With HSE06 hybrid DFT, we obtain for V6O11 [#63] a theoretical VBM–CBM gap of 0.86 eV.

Calculations on VWFe [#129] with r2SCAN meta-GGA yield an average QTAIM atomic volume of V of 10.5 Å^3, an average QTAIM atomic volume of W of 17.1 Å^3 and an average QTAIM atomic volume of Fe of 13.7 Å^3.

With r2SCAN meta-GGA, we obtain for Rb2Cd2PoO6 [#12] a CBM effective mass of 0.51 m₀.

With r2SCAN meta-GGA, we obtain for Y3Si2 [#127] a volume-specific absorption cross-section σ_abs/V of a small sphere in H₂O (400–700 nm) of 16 μm²/μm³ and a volume-specific absorption cross-section σ_abs/V of a small sphere in H₂O (700–1350 nm) of 5.9 μm²/μm³.

With r2SCAN meta-GGA, we obtain for RhPtAs [#216] a wavelength of the dip in reflectivity of 480 nm and a reflectance at the dip of 40 %.

With r2SCAN meta-GGA, we obtain for Sc6NbAl3 [#11] an average QTAIM charge of Sc of 1.17 e, an average QTAIM charge of Nb of -1.82 e and an average QTAIM charge of Al of -1.74 e.

Calculations on K4Zn2SnSi [#38] with r2SCAN meta-GGA yield an average QTAIM atomic volume of K of 25.3 Å^3, an average QTAIM atomic volume of Zn of 31.3 Å^3, an average QTAIM atomic volume of Sn of 55.4 Å^3 and an average QTAIM atomic volume of Si of 45.2 Å^3.

With r2SCAN meta-GGA, we obtain for C40 niobium digermanide an elastic constant C11 of 288 GPa, an elastic constant C12 of 70.1 GPa, an elastic constant C13 of 73.9 GPa, an elastic constant C33 of 396 GPa and an elastic constant C44 of 112 GPa.

Calculations on LaTaIr [#129] with r2SCAN meta-GGA yield an average QTAIM charge of La of 1.25 e, an average QTAIM charge of Ta of 1.21 e and an average QTAIM charge of Ir of -2.46 e.

With r2SCAN meta-GGA, we obtain for LaAg2Zn [#225] a NN Ag–Zn separation of 3.06 Å and a NN La–Ag separation of 3.06 Å.

Calculations on La6SnSb2Te3 [#12] with r2SCAN+rVV10 yield a ΔEf of -1.63 eV atom⁻¹.

Calculations on La8PdAu2 [C2/m] with r2SCAN meta-GGA yield a ΔEf of -0.48 eV atom⁻¹.

Calculations on Ca5LaIn6 [#65] with r2SCAN meta-GGA yield a N(EF) of 0.47 per eV per atom.

With r2SCAN meta-GGA, we obtain for Pt8Al [#139] an imaginary part of the interband dielectric function at 0.5 eV of 113, an imaginary part of the interband dielectric function at 0.75 eV of 68, an imaginary part of the interband dielectric function at 1 eV of 46, an imaginary part of the interband dielectric function at 1.25 eV of 36, an imaginary part of the interband dielectric function at 1.5 eV of 26 and an imaginary part of the interband dielectric function at 2 eV of 21.

With r2SCAN meta-GGA, we obtain for Pd7Pt2Bi2 [#44] a bismuth 6p occupation number per atom of 3.0 and a normalized first moment of the occupied Bi 6p projected density of states about EF of -4.19 eV.

Calculations on Zr6FeGa2 [#189] with r2SCAN meta-GGA yield a main component Vzz of the EFG tensor at Fe of 7.46 ×10²¹ V/m², a Fe quadrupolar asymmetry parameter ηQ of 0.04, a main component Vzz of the EFG tensor at Ga of 9.44 ×10²¹ V/m², a Ga quadrupolar asymmetry parameter ηQ of 0.01, a size of the Ga NMR quadrupolar coupling CQ of 39.0 MHz and a frequency of the uppermost Ga NQR line of 19.5 MHz.

With r2SCAN+rVV10 shifted to the HSE06 gap, we obtain for TlErP2Se6 [#4] a RI at 589 nm (vibration direction 15° from a) of 3.04, an index of refraction along b at a wavelength of 589 nm of 3.05 and a RI at 589 nm (16° from the c axis) of 3.14.

With r2SCAN+rVV10, we obtain for La4GaSeS2 [#10] a 5d-projected local density of states at the Fermi level per eV per lanthanum atom of 0.62, a 4f-projected local density of states at the Fermi level per eV per lanthanum atom of 0.13, a 4s-projected local density of states at the Fermi level per eV per gallium atom of 0.003, a 4p-projected local density of states at the Fermi level per eV per gallium atom of 0.61, a 4p-projected local density of states at the Fermi level per eV per selenium atom of 0.058 and a 3p-projected local density of states at the Fermi level per eV per sulfur atom of 0.065.

Calculations on Mg4Ir7Si6 [#229] with r2SCAN meta-GGA yield an imaginary part of the interband dielectric function at 0.5 eV of 46, an imaginary part of the interband dielectric function at 0.75 eV of 24, an imaginary part of the interband dielectric function at 1 eV of 18, an imaginary part of the interband dielectric function at 1.25 eV of 13, an imaginary part of the interband dielectric function at 1.5 eV of 12 and an imaginary part of the interband dielectric function at 2 eV of 13.

With r2SCAN meta-GGA, we obtain for V2RuIr [#71] an unsigned on-site spin magnetic moment (V, w/ SOC) of 0.72 Bohr magnetons.

Calculations on Sr7Mn4O15 [#14] with r2SCAN+U yield a ΔEf of -2.71 eV atom⁻¹.

Calculations on RaGa2SiSe6 [#1] with r2SCAN+rVV10 yield a main component Vzz of the EFG tensor at Ra of 3.42 ×10²¹ V/m², a Ra quadrupolar asymmetry parameter ηQ of 0.89, a main component Vzz of the EFG tensor at Si of 0.46 ×10²¹ V/m² and a Si quadrupolar asymmetry parameter ηQ of 0.28.

Calculations on Y3Ni7Si4 [#12] with r2SCAN meta-GGA yield an average QTAIM charge of Y of 1.68 e, an average QTAIM charge of Ni of -0.53 e and an average QTAIM charge of Si of -0.33 e.

Calculations on BaSr4Fe5O15 [Cmmm] with r2SCAN+U yield a volume magnetization μ0M of 0.80 T and a degree of spin polarisation at the Fermi energy of 90 %.

Calculations on NaICl2 [#166] with r2SCAN+rVV10 shifted to the HSE06 gap yield a theoretical optical absorption onset relative to Eg of 0.99 eV, an optical absorption edge at 10 μm⁻¹ (direct transitions only) of 4.40 eV, an absorption coefficient at 589 nm from direct transitions of 0.00 per μm and an ideal solar conversion efficiency of a 0.5 micron thick PV cell without phonon-assisted absorption of 4.2 %.

With r2SCAN+rVV10, we obtain for KMgAlBr6 [#163] a CBM effective mass of 0.55 m₀.

Calculations on La17Al4Si9N33 [#216] with r2SCAN meta-GGA yield a NN Si–N separation of 1.72 Å, a NN Al–N separation of 1.88 Å and a NN La–N separation of 2.46 Å.

With r2SCAN meta-GGA, we obtain for Sc4In2CN [#164] a main component Vzz of the EFG tensor at N of 0.08 ×10²¹ V/m², a N quadrupolar asymmetry parameter ηQ of 0.00, a size of the N NMR quadrupolar coupling CQ of 0.041 MHz and a frequency of the uppermost N NQR line of 0.031 MHz.

Calculations on Fe2TiCl8 [#12] with r2SCAN+U+rVV10 yield a volume of 25.1 Å³ per atom.

Calculations on Y5Re2O12 [#12] with HSE06 hybrid DFT yield a maximum absolute site-projected moment within Re spheres of 0.24 Bohr magnetons.

Calculations on Si [I-43m] with HSE06 hybrid DFT yield a theoretical VBM–CBM gap of 1.92 eV. Experimentally, Si (crystalline, Fd-3m) has a band gap of 1.1 eV.

Calculations on Na3ThTi2Te6 [#12] with r2SCAN+rVV10 yield a CBM effective mass of 4.40 m₀.